{"formula": "Na4TiTeSe3", "sg": "P2_1, monoclinic", "xc": "r2SCAN+rVV10", "net magnetic moment [μB/atom]": 0.00}
{"formula": "BiAl(BO3)2", "sg": "R-3", "xc": "r2SCAN+rVV10", "net magnetic moment [μB/atom]": 0.00}
{"formula": "YBi3O6", "sg": "R3m, rhombohedral", "xc": "HSE06+D3", "net magnetic moment [μB/atom]": 0.00}
{"formula": "Ta3Ge", "sg": "P4/nmm, tetragonal", "xc": "r2SCAN", "net magnetic moment [μB/atom]": 0.00}